r²SCAN gives monoclinic VNbO4 (space group Pc) (+1.6% biaxial strain parallel to (001), zero out-of-plane strain) a magnetic moment of 0.33 μB/atom.

GGA-PBEsol predicts that cubic Li3NbS4 (space group P-43m) (+0.75% biaxial strain parallel to (001)) has an elastic strain energy of 0.152 meV/atom and a direction-averaged in-plane stress σip (positive for tension) of 0.238 GPa.